Formula  Space group  Theory  Θ_D (elastic) [K]
ordered AgAlSe0.5S1.5  C2  SevenNet-0+D3(BJ) (machine-learned potential)  229.1
ordered In0.5GaAl1.5As2Bi  Cm  MACE-MPA-0 (machine-learned potential)  220.8
CaInLiS3 (calcium indium lithium sulfide)  C2/m  GGA-PBEsol  376.3
intermetallic IrAgCu2  P4/mmm  DFT-LDA  300.2
TaZr2TiN4 (tantalum zirconium titanium nitride)  Pmm2  GGA-PBEsol  652.4
Sr2N2F  C2/c  GGA-PBEsol  328.0
CaYSeS  R3m  HSE  382.5
KSr2InBr6 (potassium strontium indium bromide)  R3  GGA-PBEsol  121.7
Sc3As2Se  Immm  GGA-PBEsol  421.2
Ca2OS  R-3m  optB88-vdW  524.3
intermetallic MnRu3Sn8  P422  MACE-MPA-0 (machine-learned potential)  282.9
ordered Mg0.6Zn0.4Se0.4Te0.6  Imm2  GGA-PBEsol  207.0
CsKSb2SSe3  P1  GAM  109.8
ordered Hf0.5Ti0.5MoN2  P2/m  GGA-PBEsol  710.2
In3Ga4PAs6  Cm  GGA-PBEsol  292.8
BaPtSO6  P312  GGA-PBEsol  380.4
PtPbSe (platinum lead selenide)  Pca21  GGA-PBEsol  229.3
In5PSb4  Imm2  PET-MAD-S 1.6 (machine-learned potential)  206.1
Ga2Al2N3As  Cmm2  PET-OMAD-S (machine-learned potential)  560.4
ordered AlAs0.25Sb0.75  P3m1  GGA-PBEsol  294.6
ordered Hf0.5Ti0.5N  Pmmn  GGA-PBEsol  634.0
intermetallic TaPtAl  I4mm  HSE  346.2
ScTeH  P-6m2  HSE  413.4
MgGeN2  I-42d  GGA-PBEsol  616.9